DFT results

| Crystal | Symmetry | Case | Theory | Remark | Result |
|---|---|---|---|---|---|
| TiNbAl4 | Amm2, no. 38 | - | PBEsol+SOC | doubtful: it includes the strain energy of another functional's geometry | E_f -0.34 eV atom⁻¹ |
| Ge3SiO8 | Pmmm, no. 47 | - | r2SCAN+rVV10 | - | volume 9.0 A^3/atom |
| Al2AsSb | P3m1, no. 156 | -1% [1-100] uniaxial strain | DFT (LDA) | - | direction-averaged hole mass mh (harmonic mean) 0.250 m0; strain energy per atom 0.760 meV per atom; uniaxial normal stress (compression negative) -0.913 GPa |
| lautite (CuAsS) | - | - | DFT-PBE | - | N(E) within ~0.4 eV of EF 0.097 states/eV per atom |
| Li4Au2GaPb | R3m, no. 160 | -1% biaxial strain parallel to (10-10) | DFT-PBE | - | volume 16.9 A^3/atom |
| Cd3ZnTe4 | Pm, no. 6 | - | DFT-PBEsol | - | computed lowest direct bandgap 0.693 eV |
| InNbS4 | Cmmm | - | DFT-PBE | - | d_max from In to its first coordination shell 2.525 Å |
| GaSBr | Pmmn, no. 59 | -1.2% [010] uniaxial strain | revPBE+D3 | - | strain energy per atom 0.661 meV per atom; uniaxial normal stress (compression negative) -0.748 GPa |